First-principles data

adsorbed P monomer on the clean (001) surface of beta-Mo2N by RPBE (remark: the same calculation in r2SCAN+rVV10 missed its lab check on barriers) -> adatom migration barrier for hopping in the most favourable direction 2.085 eV
single Ta adatom on a MoSe2 monolayer by r2SCAN+rVV10 (remark: this method missed its lab check on barriers; the adatom is metastable, as it's lower once it enters or rearranges the surface; it may sink or react before it hops) -> adatom migration barrier for hopping in the most favourable direction 0.701 eV
isolated Zn adatom on TiN(111) with F adsorbed at full coverage on the would-be N sites of the next layer by rev-vdW-DF2 (remark: the same calculation in r2SCAN+rVV10 missed its lab check on barriers; a barrier under about 0.01 eV isn't resolved; an idealized termination) -> adatom migration barrier for hopping in the most favourable direction 0.001 eV
single Y adatom on θ-TaN(0001), with a full layer of NH in the places of the next N by RPBE (remark: the same calculation in r2SCAN+rVV10 missed its lab check on barriers; it has partly or wholly broken a bond of the surface; an idealized termination) -> adatom migration barrier for hopping in the most favourable direction 1.654 eV
a single Sb adatom on Ag(100) by r2SCAN+rVV10 (remark: this method missed its lab check on barriers) -> adatom migration barrier for hopping in the most favourable direction 0.772 eV, energy barrier for the exchange mechanism with a surface atom 0.712 eV
single Bi_ad on Si(111) with all top-layer Si atoms singly F-terminated by PBEsol (remark: the same calculation in r2SCAN+rVV10 missed its lab check on barriers; the adatom is metastable, as it's lower once it enters or rearranges the surface; an idealized termination) -> adatom migration barrier for hopping in the most favourable direction 0.004 eV
isolated Co adatom on Mo(110) whose top layer contains Ta at a fraction of 1/4 by PBEsol (remark: not checked against measurements; functionals disagree on its spin; the added element's arrangement is assumed) -> adatom migration barrier for hopping in the most favourable direction 0.722 eV
a single Cu adatom on monolayer 1T-ZrS2 by r2SCAN+rVV10 (remark: this method missed its lab check on barriers; may depend on the cell and k-mesh) -> adatom migration barrier for hopping in the most favourable direction 0.586 eV
Pb adatom on Pd(100) by r2SCAN+rVV10 (remark: this method missed its lab check on barriers; the slab's magnetism may be an artefact) -> adatom migration barrier for hopping in the most favourable direction 0.692 eV, energy barrier for the exchange mechanism with a surface atom 1.085 eV
single Mn adatom on monolayer h-BN under 1.5% of biaxial tension by r2SCAN+rVV10 (remark: this method missed its lab check on barriers; a barrier under about 0.01 eV isn't resolved; the search for paths was incomplete; a saddle lies slightly off the traced path) -> adatom migration barrier for hopping in the most favourable direction 0.001 eV
a single C adatom on Zr(0001) by r2SCAN+rVV10 (remark: this method missed its lab check on barriers; the adatom is metastable, as it's lower once it enters or rearranges the surface; it may sink or react before it hops; the slab's magnetism may be an artefact) -> adatom migration barrier for hopping in the most favourable direction 0.743 eV
single lead atom on the ruthenium (0001) surface covered by a full monolayer of hydrogen at fcc hollow sites by rev-vdW-DF2 (remark: the same calculation in r2SCAN+rVV10 missed its lab check on barriers) -> adatom migration barrier for hopping in the most favourable direction 0.043 eV
isolated Co adatom on Ta(110) whose top layer contains Pd at a fraction of 1/4 by PBEsol (remark: not checked against measurements; functionals disagree on its spin; the added element's arrangement is assumed) -> adatom migration barrier for hopping in the most favourable direction 0.805 eV, energy barrier for the exchange mechanism with a surface atom 0.671 eV
Os adatom on Rh(111) by r2SCAN+rVV10 (remark: this method missed its lab check on barriers; functionals disagree on its spin; the slab's magnetism may be an artefact) -> adatom migration barrier for hopping in the most favourable direction 0.232 eV
a single W adatom on two layers of pseudomorphic Pt on Ir(111) by PBEsol (remark: not checked against measurements; the added element's arrangement is assumed) -> adatom migration barrier for hopping in the most favourable direction 0.200 eV, energy barrier for the exchange mechanism with a surface atom 1.038 eV
single F adatom on a MoTe2 monolayer by r2SCAN+rVV10 (remark: this method missed its lab check on barriers; may depend on the cell and k-mesh) -> adatom migration barrier for hopping in the most favourable direction 0.199 eV
adsorbed Ru monomer on C-modified Pt(111) (¼ ML C) by PBEsol (remark: not checked against measurements; the added element's arrangement is assumed) -> adatom migration barrier for hopping in the most favourable direction 1.613 eV
a single Zr adatom on bare tetragonal W2N(001), of the β-Mo2N type by rev-vdW-DF2 (remark: the same calculation in r2SCAN+rVV10 missed its lab check on barriers; the surface is metastable, as it has a lower form) -> adatom migration barrier for hopping in the most favourable direction 0.940 eV
lone palladium adatom on the bare (-111) facet of monoclinic-phase ZrO2 by rev-vdW-DF2 (remark: the same calculation in r2SCAN+rVV10 missed its lab check on barriers) -> adatom migration barrier for hopping in the most favourable direction 0.517 eV, second-lowest directional hopping barrier for surface diffusion 0.557 eV
a single Au adatom on Au(111) under 3% of biaxial tension by RPBE (remark: not checked against measurements) -> adatom migration barrier for hopping in the most favourable direction 0.147 eV
P adatom on Al(100) by r2SCAN+rVV10 (remark: this method missed its lab check on barriers) -> adatom migration barrier for hopping in the most favourable direction 0.988 eV
a single Co adatom on Cu(100) with a quarter monolayer of N by RPBE (remark: not checked against measurements; the adatom is metastable, as it's lower once it enters or rearranges the surface; the added element's arrangement is assumed) -> adatom migration barrier for hopping in the most favourable direction 0.406 eV
Co adatom on Mg(0001) by r2SCAN+rVV10 (remark: this method missed its lab check on barriers; the search for paths was incomplete) -> adatom migration barrier for hopping in the most favourable direction 0.053 eV, energy barrier for the exchange mechanism with a surface atom 0.664 eV
Pb adatom on Os(0001) by RPBE (remark: the same calculation in r2SCAN+rVV10 missed its lab check on barriers) -> adatom migration barrier for hopping in the most favourable direction 0.050 eV